Simulation summary

PBE+D3(BJ) gives wurtzite copper monochloride (remark: doubtful: the result may have an error that comes from the set-up or the analysis) a bulk modulus of 45 GPa. In experiments on CuCl (cubic ZnS type, F-43m), the bulk modulus is 40 GPa (mean cation polyhedral modulus, equals crystal's by symmetry).